HfZrTaSe6, sheet by HSE => N(E) within ~0.4 eV of E<sub>F</sub> 0.325 states/eV per atom
Zr<sub>4</sub>C<sub>2</sub>TeSe (P-6m2), substitutional tin impurity at the zirconium site (site 1 of 2), site fraction 1/16 by HSE => N(E) within ~0.4 eV of E<sub>F</sub> 0.231 states/eV per atom
zirconium molybdenum nitride Zr<sub>3</sub>Mo<sub>3</sub>N<sub>4</sub> (R32), neutral nitrogen vacancy (site 2 of 2), 40-atom supercell by GGA-PBEsol => N(E) within ~0.4 eV of E<sub>F</sub> 0.505 states/eV per atom
Ba<sub>2</sub>MgS<sub>2</sub>I<sub>2</sub> (I4/mmm), (100) surface plane, 7.4-Å-thick slab by HSE => theoretical band gap E<sub>g</sub> 2.63 eV